compound & symmetry & theory & result \\
\hline
Cs2Pa3PuO12 & R-3m & r²SCAN & m$_{e}$* in the ab plane 42 m_e \\
Ca4YIn5 & P4/mmm & r²SCAN & ⟨q$_{Bader}$⟩(Ca) 1.31 e; ⟨q$_{Bader}$⟩(Y) 1.43 e; ⟨q$_{Bader}$⟩(In) -1.33 e \\
RhPd$_{3}$In$_{4}$ & P4/mmm & r²SCAN & bulk modulus −V(∂P/∂V) 141 GPa \\
LaSb$_{2}$O$_{6}$ & P-31m & r²SCAN & VLT (10 nm film) 87 %; energy width ΔE of the hyperbolic window 0.66 eV; average imaginary part of the interband relative permittivity (800–2500 nm) 0.17 \\